First-principles data

Formula  Space group  Case  Method  Remark  Result
TiAu2Zn2  #63  (110) slab, 8.2 Å thick film  HSEsol  -  workfunction 4.25 eV
beta-tungsten disilicide  -  Mn incorporated on the Si sublattice (Mn_Si), sublattice concentration 1/18  r2SCAN+rVV10  doubtful: the moment doesn't fit the electron count, so bands are partly filled on this k-mesh  total spin magnetic moment of the cell 3.612 μ_B; maximum local spin moment 3.496 μ_B
Na2TlPS4  I-42m  -  GGA-PBEsol  -  lowest ω_opt(Γ) (< 0 if imaginary) 35.33 cm⁻¹
LaPt4Ni  #191  -  PET-OMat-S (machine-learned potential)  -  ΔEf -0.73 eV/atom